Formula  Symmetry  Theory  Shear modulus (VRH average) [GPa]  Aggregate Young's modulus Y (VRH) [GPa]  Second-order elastic constant C11 [GPa]  Second-order elastic constant C12 [GPa]  Second-order elastic constant C13 [GPa]  Second-order elastic constant C33 [GPa]
GaZnZr6  No. 187  PET-OMat-S (machine-learned potential)  39.99  105.3  142.2  81.82  64.66  152.0